## Bi3SbSe3 (P21/m), (10-1)-oriented surface, terminated by Bi over Sb, from the bulk band edges
HSE06 hybrid DFT results
EA: 4.28 eV

## BaSi2O5 (C2/c), Ba vacancy, site 8f at 0.16 0.45 0.44
r²SCAN with HSE06 band edges results
remark: further charges may be stable
(1−/2−) thermodynamic transition level above the valence band edge: 2.49 eV
(1−/2−) thermodynamic transition level below the conduction band edge: 4.08 eV

## Cu2MgSnS4 (I-42m), Mg on Sn's site, in the growth that favours it most
r²SCAN with HSE06 band edges results
remark: further charges may be stable
formation energy with the Fermi level at midgap: 1.81 eV

## rutile GeO2 (P42/mnm), N on O's site next to interstitial H
PBE0 results
remark: N_O–H_i(+6) can rearrange into a lower defect; N_O–H_i(+6) may not be converged; N_O–H_i(+4) may not be converged; the host may rearrange around N_O–H_i(+6)
(6+/4+) thermodynamic transition level above the valence band edge: 0.49 eV

## C16H16I2O14Zn2 (C2), (10-1) surface, ending in O (out of HO) over O (out of HO), 2 H, C (out of COI), OI (out of COI), H (out of HO), H (out of HO) and CH, from the bulk band edges
r²SCAN+rVV10 results
VBM depth below vacuum: 6.96 eV

## BiTeI (P21/m), Pr_Bi center, in equilibrium with the host's decomposition products
r²SCAN+rVV10 with HSE06 band edges results
formation energy at the VBM for charge state 0: 0.72 eV

## K2PdAs2 (Cmcm), (110) surface, ending in K over As, from the bulk band edges
r²SCAN+rVV10 results
VBM depth below vacuum: 2.06 eV

## CaCu2S2 (P-3m1), interstitial H
r²SCAN with HSE06 band edges results
emission FWHM at room temperature for electron capture in charge state 0: 0.35 eV